formula; space group; system; theory; result; observed
Sc2S3; C2/m; -; r2SCAN meta-GGA; "density 2.82 g cm⁻³; formation energy ΔE_cp relative to the most competing phases 64 meV/atom; cohesive energy 5.52 eV atom⁻¹"; Sc2S3 (Fddd): density = 2.917 g/cm³ (x-ray), cohesive energy = 5.71 eV per atom (heats of formation)
hydrogen silsesquioxane (H₂Si₂O₃); C2, No. 5; -; r²SCAN+D4; magnetic moment 0.00 μB/atom; -
La₅Si₃O₁₃; P6₃/m, No. 176; (0001) surface; r2SCAN meta-GGA; r2SCAN molecular adsorption energy of CH₄ -0.20 eV; -
tin dioxide (SnO₂); Pbcn, No. 60; (112) surface; r2SCAN meta-GGA; surface energy σ 1.53 J m-2; -